Computed values

With GGA-PBEsol, we obtain for lithium metaarsenate in R-3c (under biaxial strain of +1% in the (0001) plane) an energy relative to the unstrained cell of 0.675 meV/atom and a mean in-plane stress, positive in tension of 1.415 GPa. With GGA-PBE, we obtain for W2Ti2STe7 in Cm a density of states within about 0.4 eV of the Fermi level of 0.711 states/eV per atom.